DFT results

When ilmenite sodium bismuthate is calculated with GGA-PBEsol, the formation energy is -1.21 eV/atom.